A nitrogen dopant on an oxygen site (NO) in wurtzite ZnO (spin-1/2 center with charge 0, near-Cs symmetry) was studied in r2SCAN on HSE06 geometries (remark: its structure isn't quite that of the measured centre), where its net spin on all the N atoms equals 0.60 electrons, its net spin on all the O atoms equals 0.23 electrons and its net spin on all the Zn atoms equals 0.17 electrons. Within rev-vdW-DF2, an ordered monolayer of the phosphonic acid C8H19O3P (R-PO(OH)2 → RPO3* + H2, R = octyl) on adsorbate-free TiN(100) (3.74 molecules/nm², 1 per cell) is found to have a number of gauche bonds in the tails of 0 per cell, a mean number of bonds to the surface of 3 per molecule and a mean bond length from the molecule's O to the surface's Ti of 1.99 Å. Within r2SCAN+rVV10, the reaction GaCl3 → GaCl2* + Cl* at a full inhibitor layer of aniline (bound by aniline → C6H6N* + ½ H2; 2.6 per nm²), less one molecule per cell, on pristine Mo(110) (supercell area of 1.54 nm²) (remark: not checked against measurements; the top may be a constrained point on the way into the layer) is found to have a transition-state energy (relative to the separated reactants) of -0.69 eV. The etch step (*Si)2(*SiH)SnF + HF(g) + H2O(g) → (*Si)2SnF2 + *SiH2 + H2O(g) (HF breaking the Sn-Si dimer bond, with H2O as the proton's relay; Sn in place of the reacting Si atom) on hydrogen-passivated Si(100)-2×1 surface with one hydrogen atom on each dimer atom (in-plane cell area of 1.18 nm²) was studied in transition-state theory on HSE06-D3(BJ)//r2SCAN+rVV10 (remark: r2SCAN+rVV10 missed its lab check on barriers), where its log10 of the rate constant of crossing the barrier in s⁻¹ (from the adsorbed state, 25 °C) equals -10.3, its log10 of the rate constant of crossing the barrier in s⁻¹ (from the adsorbed state, 250 °C) equals -0.7 and its log10 of the rate constant of crossing the barrier in s⁻¹ (from the adsorbed state, 600 °C) equals 4.4.